Simulation summary

Ba$_{2}$O$_{6}$PbZr (space group P4/mmm), biaxial ε$_{∥}$ = +0.5%, (110) plane | DFT (PBEsol) | theoretical smallest direct gap: 1.469 eV
Cd2SeTe (space group R3m) | HSE06+D4+SOC | theoretical smallest direct gap: 0.741 eV